hybrid DFT (HSE06) predicts that LaPd₃In₂ (#194) has a near-Fermi-level density of states (DOS, window half-width ≈ 0.4 eV) of 0.425 states/eV per atom, a VRH shear modulus G of 32.59 GPa, a Young's modulus (Voigt–Reuss–Hill average) of 87.93 GPa, a C11 of 156.8 GPa, a C12 of 86.08 GPa and a C13 of 70.49 GPa.
DFT (PBEsol) predicts that Zr₂Ti₂C₃N (#166) has a calculated band gap of 0.00 eV.
hybrid DFT (HSE06) gives the Pb₂FeTaO₆(100) surface (#87) (8.4 Å thick film) (remark: not the ground state) a calculated band gap of 2.58 eV.
PBEsol+D3(BJ) gives a neutral vacancy on the Al sublattice (V_{Al}) in AlBiO₄ (#65) (calculated in a cell of 24 atoms) a total spin magnetic moment of the cell of 2.976 μ_B and a highest spin moment of any atom of 0.522 μ_B.
vdW-DF gives the TiNiSi₂(100) surface (#129) (10.7 Å thick film) a near-Fermi-level density of states (DOS, window half-width ≈ 0.2 eV) of 0.724 states/eV per atom.
rev-vdW-DF2 gives a neutral vacancy on the Nb sublattice (V_{Nb}) (9-fold site) in Nb₃Te₂ (#139) (25-atom supercell, Te-rich conditions) an E_form of 1.47 eV.
EAM (force field) predicts that Mg3Pd4Al2 (P-3m1) has a volume per atom of 17.5 Å³/atom.
r2SCAN+D3(BJ) gives the (001) surface of Ti2AlO5 (Cmcm) (4.8 Å film) a near-Fermi-level density of states (DOS, window half-width ≈ 0.2 eV) of 0.556 states/eV per atom.
hybrid DFT (HSE06) gives ordered FeSc₂Si₁.₅Ge₀.₅ (#8) a near-Fermi-level density of states (DOS, window half-width ≈ 0.4 eV) of 0.315 states/eV per atom.
vdW-DF3-opt1 gives ordered HfSSe₀.₇₅Te₀.₂₅ (#156) a near-Fermi-level density of states (DOS, window half-width ≈ 0.4 eV) of 0.202 states/eV per atom.
DFT (r2SCAN) gives neutral antisite Ca on the Zn sublattice (Ca_{Zn}) in Ca₂Rh₃Zn (#166) (calculated in a cell of 24 atoms) a mean outward relaxation of the nearest neighbours around the defect of 0.091 Å and a maximum host-atom displacement of 0.096 Å.
LDA (VWN) gives the HgTl(110) surface (#221) (5.3 Å thick film) (remark: doubtful: it includes the strain energy of another functional's geometry) a surface energy σ of 0.47 J/m^2.